DFT results

Task: estimate the PBEsol result for a (001) film of NiFe2Se4 (about 10 Å thick).
Answer: net magnetic moment μ 0.48 μB per atom

Q: What does WC give for the neutral point defect V_Se (site 2 of 2) in ordered Sn3AsSe1.5S0.5 in P-1 (relative to the pure elements, supercell of 36 atoms) (remark: doubtful: it includes the strain energy of another functional's geometry)?
A: The formation energy is 1.47 eV.

Q: What does SG4 give for the point defect Sb_Si in V4C2Si in Cmcm (1-in-6 replacement) (remark: doubtful: it includes the strain energy of another functional's geometry)?
A: The energy of substitution is 2.10 eV.

Task: estimate the r2SCAN+D3(BJ) result for the point defect Ta_W (site 1 of 2) in SnW2MoS8 in Pmm2 (1-in-4 replacement).
Answer: lattice parameter a 3.281 Å, cell parameter along the b axis 12.11 Å, lattice parameter c 5.860 Å, average nearest-neighbor distance at the 6-coordinate dopant site 2.465 Å and lattice volume change on a per-atom basis 0.750 %